Mn2TiO6 (space group C2/m); r2SCAN+U; maximum local magnetic moment: 2.65 μB; magnetic polarization J: 0.00 T; ferromagnetic stabilization energy relative to the lowest competing magnetic order: -2.7 meV per magnetic atom
Li2Mn3B2O7 (space group Cc); r2SCAN; maximum local magnetic moment: 3.93 μB; magnetic polarization J: 0.00 T; ferromagnetic stabilization energy relative to the lowest competing magnetic order: -173.4 meV per magnetic atom
Cs2PbCuCl6 (space group Fm-3m); r2SCAN+rVV10; maximum local magnetic moment: 0.36 μB; magnetic polarization J: 0.00 T; abs(P(E_F)): 0.0 %; ferromagnetic stabilization energy relative to the lowest competing magnetic order: -16 meV per magnetic atom
Mn2Ni3Pt3 (space group R-3m); PBE; maximum local magnetic moment: 3.52 μB; magnetic polarization J: 1.05 T; abs(P(E_F)): 4 %; ferromagnetic stabilization energy relative to the lowest competing magnetic order: 46 meV per magnetic atom
NiFeCrO4 (space group Imma); r2SCAN+U; maximum local magnetic moment: 3.73 μB; magnetic polarization J: 0.00 T; ferromagnetic stabilization energy relative to the lowest competing magnetic order: -145.2 meV per magnetic atom [experiment: NiFeCrO4 (Fd-3m): saturation moment per atom = 0.1 μB (per formula unit, saturation at 0 K, neutron diffraction)]
LiCrF5 (space group P2_1/c); r2SCAN+U (remark: the magnetic order is undecided); maximum local magnetic moment: 1.59 μB; magnetic polarization J: 0.31 T; ferromagnetic stabilization energy relative to the lowest competing magnetic order: -0.1 meV per magnetic atom
W2CCl2 (space group P-3m1); r2SCAN+rVV10; maximum local magnetic moment: 0.40 μB; magnetic polarization J: 0.00 T; ferromagnetic stabilization energy relative to the lowest competing magnetic order: -11 meV per magnetic atom
LiMn4As3 (space group I-4m2); r2SCAN; maximum local magnetic moment: 3.97 μB; magnetic polarization J: 0.00 T; ferromagnetic stabilization energy relative to the lowest competing magnetic order: -392.9 meV per magnetic atom